First-principles data

compound  space group  method  remark  ω<sub>max</sub>(Γ) [1/cm]
monoclinic ordered Sn<sub>0.5</sub>Si<sub>0.5</sub>O<sub>2</sub>  P2<sub>1</sub>, monoclinic  MACE-MPA-0 (machine-learned potential)  without LO-TO splitting  1034